Relaxed structures from a DFT study of CHCOH adsorbed on Al/Ru-terminated RuAl(110)

They can include metastable forms and reference structures, such as a clean host or a free molecule. Learned potentials proposed many of the starting structures, and made any amorphous part.

A slab (Al32C2H2ORu32), relaxed in rev-vdW-DF2 with the first 32 atoms held:
69
Lattice="10.3674 0 0 -3.4558 9.7744 0 0 0 22.5" pbc="T T F"
Ru 0.864 1.222 6
Al 3.456 1.222 6
Ru 6.048 1.222 6
Al 8.639 1.222 6
Al 0 3.665 6
Ru 2.592 3.665 6
Al 5.184 3.665 6
Ru 7.776 3.665 6
Ru -0.864 6.109 6
Al 1.728 6.109 6
Ru 4.32 6.109 6
Al 6.912 6.109 6
Al -1.728 8.553 6
Ru 0.864 8.553 6
Al 3.456 8.553 6
Ru 6.048 8.553 6
Al 0 0 8.116
Ru 2.592 0 8.116
Al 5.184 0 8.116
Ru 7.776 0 8.116
Ru -0.864 2.444 8.116
Al 1.728 2.444 8.116
Ru 4.32 2.444 8.116
Al 6.912 2.444 8.116
Al -1.728 4.887 8.116
Ru 0.864 4.887 8.116
Al 3.456 4.887 8.116
Ru 6.048 4.887 8.116
Ru -2.592 7.331 8.116
Al 0 7.331 8.116
Ru 2.592 7.331 8.116
Al 5.184 7.331 8.116
Ru 0.862 1.225 10.209
Al 3.456 1.222 10.221
Ru 6.048 1.218 10.21
Al 8.639 1.222 10.232
Al -0.001 3.67 10.174
Ru 2.585 3.671 10.223
Al 5.194 3.658 10.196
Ru 7.779 3.665 10.21
Ru -0.856 6.112 10.223
Al 1.728 6.109 10.247
Ru 4.313 6.113 10.223
Al 6.912 6.108 10.221
Ru 0.863 8.544 10.224
Al -1.741 8.561 10.192
Al 3.451 8.551 10.174
Ru 6.044 8.553 10.209
Al 5.107 0.014 12.347
Ru -0.791 2.539 12.292
Ru 4.385 2.454 12.305
Ru 6.061 4.82 12.304
Al 3.501 4.855 12.269
Al 8.602 4.953 12.347
Ru -2.602 7.397 12.297
Al -0.046 7.364 12.292
Ru 4.253 9.672 12.293
Ru -0.931 9.763 12.297
Al 10.277 0.062 12.351
Al 1.809 2.421 12.354
Al 7.001 2.379 12.351
Ru 0.847 4.848 12.431
Al 5.233 7.261 12.354
Ru 2.624 7.36 12.432
C 2.299 5.7 13.834
C 1.159 6.513 13.773
H 0.674 6.854 14.697
H 3.593 4.769 14.943
O 2.804 5.338 15.062

A slab (Al32C2H2ORu32), relaxed in rev-vdW-DF2 with the first 32 atoms held:
69
Lattice="10.3674 0 0 -3.4558 9.7744 0 0 0 22.5" pbc="T T F"
Ru 0.864 1.222 6
Al 3.456 1.222 6
Ru 6.048 1.222 6
Al 8.639 1.222 6
Al 0 3.665 6
Ru 2.592 3.665 6
Al 5.184 3.665 6
Ru 7.776 3.665 6
Ru -0.864 6.109 6
Al 1.728 6.109 6
Ru 4.32 6.109 6
Al 6.912 6.109 6
Al -1.728 8.553 6
Ru 0.864 8.553 6
Al 3.456 8.553 6
Ru 6.048 8.553 6
Al 0 0 8.116
Ru 2.592 0 8.116
Al 5.184 0 8.116
Ru 7.776 0 8.116
Ru -0.864 2.444 8.116
Al 1.728 2.444 8.116
Ru 4.32 2.444 8.116
Al 6.912 2.444 8.116
Al -1.728 4.887 8.116
Ru 0.864 4.887 8.116
Al 3.456 4.887 8.116
Ru 6.048 4.887 8.116
Ru -2.592 7.331 8.116
Al 0 7.331 8.116
Ru 2.592 7.331 8.116
Al 5.184 7.331 8.116
Ru 0.864 1.222 10.214
Al 3.473 1.226 10.217
Ru 6.064 1.21 10.201
Al 8.647 1.22 10.206
Al 5.185 3.648 10.217
Al 0.001 3.681 10.218
Ru 7.777 3.666 10.2
Ru -0.884 6.123 10.207
Al 1.714 6.103 10.218
Ru 4.319 6.108 10.214
Al 6.902 6.11 10.207
Al 3.46 8.545 10.207
Al -1.732 8.561 10.207
Ru 0.864 8.551 10.2
Ru 6.047 8.553 10.212
Ru 2.597 3.661 10.264
Al 5.18 0.024 12.299
Al 6.886 2.44 12.299
Ru 9.468 2.425 12.293
Al -1.715 4.881 12.313
Ru 6.074 4.898 12.287
Ru -2.59 7.33 12.303
Al 0.011 7.32 12.313
Ru 2.597 7.369 12.294
Ru -0.864 9.746 12.287
Ru 4.324 9.772 12.304
Al 1.677 2.395 12.382
Ru 4.28 2.47 12.364
Ru 0.874 4.88 12.359
Al 3.484 4.949 12.38
Al 5.187 7.331 12.35
Al -3.453 9.771 12.35
C 3.119 3.294 13.854
C 1.959 4.112 13.914
H 3.536 3.005 14.836
H 0.734 4.97 15.105
O 1.532 4.41 15.179

A slab (Al32C2H2ORu32), relaxed in rev-vdW-DF2 with the first 32 atoms held:
69
Lattice="10.3674 0 0 -3.4558 9.7744 0 0 0 22.5" pbc="T T F"
Ru 0.864 1.222 6
Al 3.456 1.222 6
Ru 6.048 1.222 6
Al 8.639 1.222 6
Al 0 3.665 6
Ru 2.592 3.665 6
Al 5.184 3.665 6
Ru 7.776 3.665 6
Ru -0.864 6.109 6
Al 1.728 6.109 6
Ru 4.32 6.109 6
Al 6.912 6.109 6
Al -1.728 8.553 6
Ru 0.864 8.553 6
Al 3.456 8.553 6
Ru 6.048 8.553 6
Al 0 0 8.116
Ru 2.592 0 8.116
Al 5.184 0 8.116
Ru 7.776 0 8.116
Ru -0.864 2.444 8.116
Al 1.728 2.444 8.116
Ru 4.32 2.444 8.116
Al 6.912 2.444 8.116
Al -1.728 4.887 8.116
Ru 0.864 4.887 8.116
Al 3.456 4.887 8.116
Ru 6.048 4.887 8.116
Ru -2.592 7.331 8.116
Al 0 7.331 8.116
Ru 2.592 7.331 8.116
Al 5.184 7.331 8.116
Ru 0.864 1.214 10.221
Al 3.452 1.221 10.176
Ru 6.044 1.224 10.207
Al 8.627 1.23 10.194
Al -0.001 3.666 10.22
Ru 2.591 3.664 10.209
Al 5.182 3.667 10.231
Ru 7.773 3.668 10.207
Ru -0.869 6.116 10.227
Al 1.736 6.103 10.196
Ru 4.321 6.111 10.209
Al 6.911 6.112 10.175
Al -1.727 8.552 10.247
Ru 0.856 8.555 10.227
Al 3.455 8.554 10.22
Ru 6.055 8.554 10.221
Al 10.315 0.037 12.282
Ru 7.761 0.064 12.299
Ru 4.258 2.346 12.293
Al 1.657 2.45 12.346
Ru 9.438 2.436 12.298
Al 6.824 2.505 12.349
Al 3.548 4.822 12.348
Al -1.651 4.866 12.348
Ru 0.934 4.887 12.3
Ru 6.119 4.978 12.293
Al 0.053 7.293 12.288
Ru 2.615 7.265 12.3
Al 5.153 7.395 12.346
Al 1.772 9.709 12.349
Ru 2.62 0.025 12.432
Ru 7.76 7.295 12.431
C -1.166 8.153 13.826
C -2.311 8.963 13.774
H -2.805 9.31 14.694
O -0.559 7.722 14.99
H -1.053 8.068 15.759

A slab (Al32C2H2ORu32), relaxed in rev-vdW-DF2 with the first 32 atoms held:
69
Lattice="10.3674 0 0 -3.4558 9.7744 0 0 0 22.5" pbc="T T F"
Ru 0.864 1.222 6
Al 3.456 1.222 6
Ru 6.048 1.222 6
Al 8.639 1.222 6
Al 0 3.665 6
Ru 2.592 3.665 6
Al 5.184 3.665 6
Ru 7.776 3.665 6
Ru -0.864 6.109 6
Al 1.728 6.109 6
Ru 4.32 6.109 6
Al 6.912 6.109 6
Al -1.728 8.553 6
Ru 0.864 8.553 6
Al 3.456 8.553 6
Ru 6.048 8.553 6
Al 0 0 8.116
Ru 2.592 0 8.116
Al 5.184 0 8.116
Ru 7.776 0 8.116
Ru -0.864 2.444 8.116
Al 1.728 2.444 8.116
Ru 4.32 2.444 8.116
Al 6.912 2.444 8.116
Al -1.728 4.887 8.116
Ru 0.864 4.887 8.116
Al 3.456 4.887 8.116
Ru 6.048 4.887 8.116
Ru -2.592 7.331 8.116
Al 0 7.331 8.116
Ru 2.592 7.331 8.116
Al 5.184 7.331 8.116
Al 5.196 3.693 10.148
Ru 0.872 1.222 10.222
Ru 6.033 1.23 10.25
Al 8.638 1.22 10.218
Al -0.007 3.667 10.197
Ru 2.591 3.655 10.218
Ru 7.779 3.663 10.214
Ru -0.867 6.105 10.206
Al 1.722 6.105 10.215
Ru 4.313 6.119 10.206
Al 6.908 6.107 10.215
Al -1.736 8.54 10.166
Al 3.454 8.563 10.2
Ru 6.045 8.55 10.206
Al 3.453 1.222 10.265
Ru 0.854 8.561 10.252
Al -0.006 0.039 12.347
Al 1.755 2.421 12.336
Ru -0.835 2.471 12.299
Ru 0.839 4.841 12.3
Ru 6.006 4.826 12.291
Al 3.408 4.907 12.349
Al 0.046 7.253 12.333
Ru 2.652 7.332 12.289
Al 5.251 7.284 12.34
Ru -2.555 7.378 12.282
Ru 4.348 9.721 12.302
Al 6.97 2.405 12.355
Ru 4.35 2.527 12.381
Al 8.589 4.915 12.352
Ru -0.869 9.701 12.389
Al 1.77 9.759 12.395
C 3.788 0.219 14.021
C 4.261 1.526 14.116
H 0.317 9.318 14.889
H 4.947 2.956 15.152
O 4.618 2.048 15.309

A slab (Al32C2H2ORu32), relaxed in rev-vdW-DF2 with the first 32 atoms held:
69
Lattice="10.3674 0 0 -3.4558 9.7744 0 0 0 22.5" pbc="T T F"
Ru 0.864 1.222 6
Al 3.456 1.222 6
Ru 6.048 1.222 6
Al 8.639 1.222 6
Al 0 3.665 6
Ru 2.592 3.665 6
Al 5.184 3.665 6
Ru 7.776 3.665 6
Ru -0.864 6.109 6
Al 1.728 6.109 6
Ru 4.32 6.109 6
Al 6.912 6.109 6
Al -1.728 8.553 6
Ru 0.864 8.553 6
Al 3.456 8.553 6
Ru 6.048 8.553 6
Al 0 0 8.116
Ru 2.592 0 8.116
Al 5.184 0 8.116
Ru 7.776 0 8.116
Ru -0.864 2.444 8.116
Al 1.728 2.444 8.116
Ru 4.32 2.444 8.116
Al 6.912 2.444 8.116
Al -1.728 4.887 8.116
Ru 0.864 4.887 8.116
Al 3.456 4.887 8.116
Ru 6.048 4.887 8.116
Ru -2.592 7.331 8.116
Al 0 7.331 8.116
Ru 2.592 7.331 8.116
Al 5.184 7.331 8.116
Ru 0.864 1.229 10.201
Al 3.442 1.237 10.212
Ru 6.047 1.216 10.218
Al 8.649 1.218 10.202
Al 0.009 3.682 10.224
Ru 2.594 3.672 10.208
Al 5.179 3.661 10.219
Ru 7.776 3.656 10.22
Ru -0.864 6.115 10.21
Al 1.731 6.12 10.21
Ru 4.321 6.109 10.208
Al 6.92 6.097 10.217
Al -1.74 8.549 10.202
Ru 6.043 8.545 10.206
Ru 0.85 8.555 10.198
Al 3.46 8.552 10.246
Ru 2.474 0.029 12.288
Al 4.969 0.025 12.274
Al 10.321 0.001 12.324
Al 1.706 2.502 12.332
Ru 4.295 2.459 12.318
Ru 9.497 2.457 12.287
Ru 6.078 4.838 12.305
Al 3.476 4.919 12.323
Ru 0.905 4.963 12.312
Ru -2.577 7.327 12.305
Al 5.224 7.277 12.282
Al -0.012 7.368 12.343
Al 6.905 2.362 12.37
Al -1.7 4.884 12.363
Ru 2.589 7.452 12.423
Ru 4.369 9.742 12.379
C 6.277 0.688 13.73
C 2.965 9.02 13.801
H 6.306 1.219 14.689
H 3.295 7.551 15.007
O 3.119 8.513 15.072
